- Mg2SSe (space group R-3m): HSE03 theoretical Eg 2.59 eV